- free-standing ZrO$_2$ slab (parent phase: monoclinic P21/c, orientation: (001), cation layers: 6), 2×1 cell, bare, doped with 1 Ta for Zr and 1 N for O per 54 Å² cell, dopants in the second cation layer: r2SCAN+rVV10 (remark: not checked against measurements) mean effective co-ordination number of tantalum 5.0, mean Ta bond distance 1.966 Å, average net Bader charge per Ta atom 2.82 e, ⟨N$_{cat}$⟩ of N 3, mean N bond distance 2.070 Å, average net Bader charge per N atom -1.59 e